| Formula | Symmetry | Method | Volume [Å³/atom] |
|---|---|---|---|
| NbGaO₂ | R3̄m, rhombohedral | PBEsol | 12.4 |